Calculated properties

IGZO in R3m, Be_Ga | r2SCAN with HSE06 band edges (remark: this method missed its lab check) | highest stable defect charge state: 1 e | lowest stable charge state: -1 e
Cu2O in Pn-3m, P on Cu's site | r2SCAN with HSE06 band edges | highest stable defect charge state: 2 e
germanium-I, Pᵢ | DD-RSH-CAM (remark: a lower state may be missing; this method missed its lab check) | highest stable defect charge state: 1 e | lowest stable charge state: -1 e
ordered Hf₀.₅Zr₀.₅O₂ in P1̄, Ga_Zr, ordered alloy | DD-RSH-CAM (remark: this method missed its lab check) | highest stable defect charge state: 1 e
monoclinic zirconium oxide, Tiᵢ | DFT-HSE06 (remark: a lower state may be missing; this method missed its lab check) | highest stable defect charge state: 4 e
wurtzite cadmium(II) sulfide in P6₃mc, Ge_S | r2SCAN+rVV10 with HSE06 band edges (remark: a further charge may be stable) | highest stable defect charge state: 4 e | lowest stable charge state: -1 e
wurtzite indium(III) nitride, Coᵢ | r2SCAN with HSE06 band edges (remark: a lower state may be missing; a charge may not be stable; a further charge may be stable; this method missed its lab check) | highest stable defect charge state: 3 e
α-gallia in R3̄c, Na_Ga | r2SCAN with HSE06 band edges (remark: a further charge may be stable) | highest stable defect charge state: 2 e | lowest stable charge state: -2 e
tungstic oxide in P2₁/c, H_O, Wyckoff position 4e, coordinated by 2 W at 1.91 Å on average | DD-RSH-CAM (remark: a lower state may be missing; a further charge may be stable; this method missed its lab check) | highest stable defect charge state: 1 e | lowest stable charge state: 0.00 e
ordered Ge₀.₂₅Si₀.₇₅ in P4̄m2, B_Ge, ordered alloy | DD-RSH-CAM (remark: this method missed its lab check) | highest stable defect charge state: 0.00 e | lowest stable charge state: -1 e
4H-carborundum, Ba_C, at the 2b Wyckoff position with 4 Si nearest neighbours, average distance 1.88 Å | DFT-HSE06 | highest stable defect charge state: 5 e | lowest stable charge state: -2 e
CuAu-ordered Ga₀.₅Al₀.₅As, W_Al, ordered alloy | DD-RSH-CAM | highest stable defect charge state: 1 e | lowest stable charge state: -1 e